## the gas-phase reaction SbH2(NCO) → SbH2 + NCO
PBE0-D3(BJ) results
interatomic distance from antimony to the nitrogen atom of the leaving ligand in the reactant: 2.031 Å
total bond order to the leaving ligand (Wiberg-Mayer analysis): 0.75
relaxed force constant of the bond that breaks: 247 N/m
net charge on the dissociating ligand in the undissociated reactant from Bader analysis: -0.65 e
vertical electronic dissociation energy (unrelaxed fragments): 323 kJ/mol